Ga3PSb2 (R3), In_Ga (site 3 of 4), 1 in 24 by r2SCAN+D3(BJ) → substitution energy 0.39 eV
CdHg7Te8 (Cm), Sb_Te (site 3 of 8), 1 in 24 by HSE06 (remark: doubtful: it includes the strain energy of another functional's geometry) → substitution energy 1.20 eV
Ti4NbNi3Ge4 (Pm), Pd substituting for Ni (3-fold site), 1 in 6 by PBEsol → substitution energy -0.23 eV
IrNiO6Ra2 (Fm-3m), Cu_Ni, 1 in 4 by mBEEF (remark: doubtful: it includes the strain energy of another functional's geometry) → substitution energy 1.33 eV
NiRh2S4 (I4_1/amd), Bi_Ni, 1 in 4 by HSE06 → substitution energy 1.07 eV
AgCu2PS4 (I-42m), Mn_Cu, 1 in 8 by PBEsol → substitution energy 0.59 eV
Al3AsInSb3 (P1), Se_As, 1 in 4 by PBEsol (remark: doubtful) → substitution energy 0.20 eV
β-ZnP2 (P21/c), Au substituting for Zn (site 2 of 2), 1 in 16 by HSE06 (remark: doubtful) → substitution energy 1.36 eV